compound & space group & system & method & remark & result \\
\hline
intermetallic HfTa$_2$Rh$_3$Zn$_6$ & Cmm2, #35 & - & LDA & doubtful: it includes the strain energy of another functional's geometry & formation energy per atom -0.3 eV per atom \\
Ca$_3$Ta$_3$WN$_7$Cl & R3m, #160 & distant dopant pair & r2SCAN & - & a-axis lattice constant 6.332 angstrom; c 34.99 angstrom; minimum Cl–Cl separation 4.741 angstrom \\
lead tin selenide Pb$_3$SnSe$_4$ & P4/mmm, #123 & (1 1 0) surface plane, 12.1-Å-thick slab & LDA & - & calculated electronic band gap 0.9 eV \\
Na$_2$LaSbTe$_4$ & P2/m, #10 & - & r2SCAN & - & a-axis lattice constant 7.883 angstrom; b lattice parameter 4.526 angstrom; c 7.917 angstrom \\
intermetallic CrAl & Imma, #74 & neutral Al-on-Cr antisite, Al-rich environment, 36 atoms per supercell & SCAN & doubtful: it includes the strain energy of another functional's geometry & E$_{form}$ -0.7 eV \\
intermetallic Sr$_2$Cu & I4/mcm, #140 & (1 0 0) surface plane, 11.4-Å-thick slab & HSE06 & doubtful: it includes the strain energy of another functional's geometry & γ$_{surf}$ 0.4 J m-2 \\
intermetallic RhPt$_2$Zn & I4/mmm, #139 & - & PBEsol+DMFT & - & largest persistent d-electron local moment in the paramagnet 0.287 Bohr magnetons; largest instantaneous d-shell magnetic moment 1.221 Bohr magnetons; mass enhancement m*/m 1.206 \\
RbKCd2As2 & P-3m1 & (11-20) surface, 6.8 Å film & HSE06 & - & CBM depth below vacuum 3.2 eV \\